compound, symmetry, method, result, experimental value
chalcopyrite CuGaS₂, -, PBE, calculated band gap 0.68 eV, "band gap = 2.5 eV (chalcopyrite, 298 K, direct)"
N₃TiVZr, P3m1, PET-OMat-S (machine-learned potential), energy of formation -1.49 eV/atom, -